Calculated properties

Formula & Symmetry & Case & Method & Computed energy band gap [eV] \\
\hline
orthorhombic CdSn$_3$O$_4$ & Pmm2, #25 & constrained to the MgSn$_3$O$_4$ lattice & hybrid DFT (HSE06) & 0.0 \\